Simulation summary

With PET-OMAD-S (machine-learned potential), we obtain for ordered K₀.₇₅Na₀.₂₅CuMoN₂ in I4̄m2, No. 119 (remark: doubtful: the cell and its end members may not have kept one structure) a KCuMoN₂–NaCuMoN₂ mixing energy (P4̄m2 endmembers as reference) of 4.352 meV atom⁻¹.